{"compound": "rutile SnO2", "space_group": "P42/mnm", "system": "vacancy of O next to a vacancy of Sn, charge -1, spin 1/2, about C1 symmetry, nucleus: Sn with 6 O at 1.93 to 2.13 Å, 2.09 Å from the atom with the most spin", "method": "DD-PBE0 on HSE06 geometries", "remark": "the isotropic part lacks core polarization", "isotropic ¹¹⁹Sn hyperfine coupling a [MHz]": 159, "axial ¹¹⁹Sn hyperfine coupling b (A∥ = a + 2b) [MHz]": 6.16}
{"compound": "GeH2 on α-cristobalite SiO2(101) with 4.9 single silanols per nm²", "system": "coverage 0.61 per nm², reacted: GeOH3 (with OH from the surface, on Si)", "method": "HSE06-D3//r2SCAN+rVV10", "remark": "the same calculation in r2SCAN+rVV10 missed its lab check; other products may be lower", "reactive adsorption energy from the gas (negative if exothermic) [eV]": -1.04}